Computed values

compound	case	method	remark	isotropic ¹⁷O hyperfine coupling [MHz]	principal ¹⁷O hyperfine value (smallest in size) [MHz]	principal ¹⁷O hyperfine value (middle in size) [MHz]	principal ¹⁷O hyperfine value (largest in size) [MHz]
a-InGaZnO (In:Ga:Zn = 1:3:2)	O atom (neighbours Ga at 1.88 Å (which has 4 O), Zn at 1.95 Å (4 O), Zn at 2.13 Å (5 O), Zn at 2.25 Å (5 O); 2.31 Å from the defect) at interstitial H (charge 0; as H on metal; nearest metals Zn at 1.7 Å, Ga at 2.8 Å, Ga at 2.8 Å, Zn at 3.0 Å and Zn at 3.1 Å)	LAK on r2SCAN geometries	a learned potential made the glass; the structure isn't a minimum in HSE06; this form is never the stable one in HSE06	-64.0	-36.0	-36.0	-119
Ga-Zn-O in the amorphous phase (Ga:Zn at. ratio 1:1)	O atom (neighbours Ga at 1.82 Å (which has 4 O), Zn at 1.92 Å (4 O), Zn at 1.97 Å (4 O); 2.42 Å from the defect) at interstitial H (charge 0; as H on metal; nearest metals Zn at 1.8 Å, Zn at 1.9 Å, Zn at 2.2 Å, Zn at 2.6 Å and Zn at 2.8 Å)	HSE06 on r2SCAN geometries	a learned potential made the glass; the structure isn't a minimum in HSE06; this form is never the stable one in HSE06	-41.8	-23.0	-23.4	-78.9
a-InGaZnO (In:Ga:Zn = 1:3:6)	O atom (neighbours Ga at 1.85 Å (which has 4 O), Ga at 1.86 Å (3 O), Zn at 2.07 Å (5 O); 3.06 Å from the defect) at an O vacancy (charge +1; the missing O was bonded to 2 Ga and 1 Zn; nearest metals Ga at 1.1 Å, Ga at 2.1 Å, Zn at 2.4 Å, Zn at 3.1 Å and Zn at 3.6 Å)	DFT (r2SCAN)	not checked against measurements; a learned potential made the glass; this form is never the stable one in HSE06	-35.3	-18.9	-19.5	-67.6
low-density amorphous InGaZnO4 (5.53 g/cm³)	O atom (neighbours Ga at 1.83 Å (which has 4 O), Zn at 1.99 Å (4 O), In at 2.06 Å (4 O); 2.72 Å from the defect) at an O vacancy (charge +1; the missing O was bonded to 3 In; nearest metals In at 1.9 Å, In at 2.0 Å, In at 2.6 Å, Ga at 2.9 Å and In at 3.1 Å)	DFT (r2SCAN)	not checked against measurements; a learned potential made the glass; this form is never the stable one in HSE06	-44.0	-28.5	-28.7	-74.9
a-InGaZnO (In:Ga:Zn = 1:2:1)	O atom (neighbours Ga at 1.91 Å (which has 3 O), Zn at 1.97 Å (4 O), Zn at 2.04 Å (4 O), In at 2.47 Å (6 O); 3.07 Å from the defect) at an O vacancy (charge +1; the missing O was bonded to 1 In and 2 Ga; nearest metals Ga at 1.6 Å, Ga at 2.8 Å, In at 2.8 Å, In at 2.9 Å and Zn at 3.2 Å)	LAK on r2SCAN geometries	not checked against measurements; a learned potential made the glass; this form is never the stable one in HSE06	-46.7	-36.4	-36.7	-67.2
a-InGaZnO (In:Ga:Zn = 5:1:6)	O atom (neighbours Zn at 2.02 Å (which has 4 O), In at 2.08 Å (5 O), In at 2.33 Å (4 O), In at 2.36 Å (6 O); 4.62 Å from the defect) at an O vacancy holding one H (charge 0; as H on metal; the missing O was bonded to 3 In and 1 Zn; nearest metals Zn at 1.9 Å, In at 2.5 Å, Zn at 2.6 Å, In at 2.6 Å and In at 2.8 Å)	HSE06 on r2SCAN geometries	not checked against measurements; a learned potential made the glass; the structure isn't a minimum in HSE06; it may ionize in a larger cell; this form is never the stable one in HSE06	-92.0	-85.0	-85.0	-107
amorphous Ga2O3	O atom (neighbours Ga at 1.88 Å (which has 5 O), Ga at 1.90 Å (5 O), Ga at 1.95 Å (5 O); H at 2.21 Å; 2.21 Å from the defect) at interstitial H (charge 0; as H on metal; nearest metals Ga at 1.8 Å, Ga at 2.5 Å, Ga at 2.5 Å, Ga at 2.8 Å and Ga at 3.0 Å)	DFT (r2SCAN)	a learned potential made the glass; this form is never the stable one in HSE06	-46.4	-34.4	-34.7	-69.9
amorphous Ga-Zn oxide (Ga:Zn = 1:5)	O atom (neighbours Ga at 1.86 Å (which has 3 O), Zn at 2.01 Å (4 O), Zn at 2.04 Å (4 O), Zn at 2.05 Å (4 O); 2.9 Å from the defect) at an O vacancy (charge +1; the missing O was bonded to 2 Ga and 1 Zn; nearest metals Ga at 1.6 Å, Zn at 2.0 Å, Ga at 2.9 Å, Zn at 3.0 Å and Ga at 3.4 Å)	HSE06 on r2SCAN geometries	not checked against measurements; a learned potential made the glass; this form is never the stable one in HSE06	-54.1	-41.9	-42.4	-78.0
Ga-Zn-O in the amorphous phase (Ga:Zn at. ratio 1:2)	O atom (neighbours Ga at 1.81 Å (which has 4 O), Ga at 1.88 Å (3 O), Zn at 1.93 Å (4 O); 2.65 Å from the defect) at an O vacancy (charge +1; the missing O was bonded to 2 Ga and 2 Zn; nearest metals Ga at 1.7 Å, Zn at 2.4 Å, Zn at 2.7 Å, Ga at 2.9 Å and Zn at 3.3 Å)	DFT (r2SCAN)	not checked against measurements; a learned potential made the glass; it may ionize in a larger cell; this form is never the stable one in HSE06	-76.0	-64.0	-65.0	-100
a-InGaZnO (In:Ga:Zn = 2:1:1)	O atom (neighbours Ga at 1.97 Å (which has 5 O), Zn at 1.97 Å (4 O), In at 2.07 Å (4 O), In at 2.56 Å (4 O); 2.75 Å from the defect) at an O vacancy (charge +1; the missing O was bonded to 3 In and 1 Zn; nearest metals Zn at 1.9 Å, In at 2.0 Å, In at 2.4 Å, In at 2.7 Å and Zn at 3.5 Å)	DFT (r2SCAN)	not checked against measurements; a learned potential made the glass; this form is never the stable one in HSE06	-45.5	-31.9	-32.4	-72.2
In-Zn-O in the amorphous phase (In:Zn at. ratio 1:1)	O atom (neighbours Zn at 1.94 Å (which has 4 O), In at 2.05 Å (4 O), In at 2.15 Å (6 O), Zn at 2.42 Å (5 O); 2.96 Å from the defect) at an O vacancy (charge +1; the missing O was bonded to 3 In; nearest metals In at 2.2 Å, In at 2.2 Å, In at 2.4 Å, Zn at 3.2 Å and Zn at 3.4 Å)	LAK on r2SCAN geometries	not checked against measurements; a learned potential made the glass; it may ionize in a larger cell; this form is never the stable one in HSE06	-57.8	-48.5	-49.1	-75.6
Ga-Zn-O in the amorphous phase (Ga:Zn at. ratio 2:1)	O atom (neighbours Ga at 1.89 Å (which has 3 O), Ga at 1.89 Å (4 O), Ga at 1.89 Å (3 O); 2.65 Å from the defect) at an O vacancy holding one H (charge 0; as H on metal; the missing O was bonded to 2 Ga and 1 Zn; nearest metals Zn at 1.9 Å, Ga at 2.0 Å, Ga at 2.5 Å, Ga at 2.7 Å and Ga at 3.2 Å)	LAK on r2SCAN geometries	not checked against measurements; a learned potential made the glass; this form is never the stable one in HSE06	-78.0	-61.0	-62.0	-111
amorphous In-Zn oxide (In:Zn = 1:2)	O atom (neighbours Zn at 1.99 Å (which has 4 O), Zn at 2.02 Å (4 O), Zn at 2.07 Å (4 O), In at 2.25 Å (5 O); 3.0 Å from the defect) at an O vacancy (charge +1; the missing O was bonded to 2 In and 1 Zn; nearest metals Zn at 1.7 Å, In at 1.8 Å, In at 2.3 Å, In at 3.3 Å and Zn at 3.6 Å)	LAK on r2SCAN geometries	not checked against measurements; a learned potential made the glass; this form is never the stable one in HSE06	-41.9	-27.9	-28.3	-69.5
In-Ga-O in the amorphous phase (In:Ga at. ratio 1:2)	O atom (neighbours In at 2.08 Å (which has 5 O), In at 2.13 Å (4 O), In at 2.23 Å (6 O); 3.17 Å from the defect) at an O vacancy (charge +1; the missing O was bonded to 1 In and 2 Ga; nearest metals Ga at 1.7 Å, In at 2.1 Å, Ga at 2.5 Å, In at 3.1 Å and Ga at 3.6 Å)	DFT (r2SCAN)	not checked against measurements; a learned potential made the glass; this form is never the stable one in HSE06	-21.6	-12.4	-12.6	-39.8
amorphous In-Ga oxide (In:Ga = 1:5)	O atom (neighbours Ga at 1.86 Å (which has 3 O), In at 2.10 Å (6 O), In at 2.18 Å (5 O); 3.17 Å from the defect) at an O vacancy holding one H (charge 0; as H on metal; the missing O was bonded to 1 In and 2 Ga; nearest metals Ga at 1.8 Å, Ga at 2.0 Å, In at 2.1 Å, Ga at 3.6 Å and Ga at 3.6 Å)	DFT (r2SCAN)	not checked against measurements; a learned potential made the glass; it may ionize in a larger cell; this form is never the stable one in HSE06	-65.6	-50.8	-51.6	-94.2
a-InGaZnO (In:Ga:Zn = 1:1:2)	O atom (neighbours Ga at 1.81 Å (which has 3 O), Zn at 1.99 Å (4 O), Zn at 2.11 Å (4 O), In at 2.30 Å (6 O); 3.06 Å from the defect) at an O vacancy (charge +1; the missing O was bonded to 1 In and 2 Ga; nearest metals Ga at 1.8 Å, Ga at 1.8 Å, In at 2.3 Å, Zn at 3.1 Å and Ga at 3.4 Å)	HSE06 on r2SCAN geometries	not checked against measurements; a learned potential made the glass; this form is never the stable one in HSE06	-24.2	-15.4	-15.5	-41.7
a-InGaZnO (In:Ga:Zn = 2:1:3)	O atom (neighbours Zn at 2.00 Å (which has 4 O), In at 2.07 Å (5 O), In at 2.18 Å (6 O), In at 2.20 Å (4 O); 2.6 Å from the defect) at an O vacancy (charge +1; the missing O was bonded to 2 In and 2 Zn; nearest metals Zn at 2.0 Å, In at 2.1 Å, In at 2.4 Å, Zn at 2.8 Å and In at 3.4 Å)	HSE06 on r2SCAN geometries	not checked against measurements; a learned potential made the glass; it may ionize in a larger cell; this form is never the stable one in HSE06	-68.8	-58.9	-59.5	-88.1
Ga-Zn-O in the amorphous phase (Ga:Zn at. ratio 5:1)	O atom (neighbours Ga at 1.88 Å (which has 4 O), Zn at 2.08 Å (4 O), Ga at 2.10 Å (4 O), Ga at 2.15 Å (6 O); 2.76 Å from the defect) at an O vacancy (charge +1; the missing O was bonded to 3 Ga and 1 Zn; nearest metals Ga at 1.6 Å, Ga at 1.9 Å, Zn at 2.6 Å, Ga at 2.8 Å and Ga at 3.6 Å)	DFT (r2SCAN)	not checked against measurements; a learned potential made the glass; this form is never the stable one in HSE06	-37.4	-27.5	-27.7	-56.9
a-InGaZnO (In:Ga:Zn = 2:3:1)	O atom (neighbours Ga at 1.90 Å (which has 4 O), Ga at 1.93 Å (3 O), Zn at 2.12 Å (5 O), In at 2.48 Å (6 O); 2.84 Å from the defect) at an O vacancy (charge +1; the missing O was bonded to 1 In and 2 Ga; nearest metals Ga at 1.7 Å, In at 2.1 Å, Ga at 2.6 Å, Ga at 2.6 Å and Ga at 3.4 Å)	DFT (r2SCAN)	not checked against measurements; a learned potential made the glass; this form is never the stable one in HSE06	-77.0	-62.0	-62.0	-106
a-InGaZnO (In:Ga:Zn = 4:1:1)	O atom (neighbours Zn at 2.05 Å (which has 4 O), Zn at 2.08 Å (4 O), In at 2.17 Å (3 O), In at 2.22 Å (6 O); 3.12 Å from the defect) at an O vacancy (charge +1; the missing O was bonded to 2 In and 1 Ga; nearest metals In at 1.5 Å, Ga at 2.6 Å, In at 2.7 Å, Zn at 3.2 Å and In at 4.7 Å)	HSE06 on r2SCAN geometries	not checked against measurements; a learned potential made the glass; this form is never the stable one in HSE06	-51.7	-39.5	-40.1	-75.4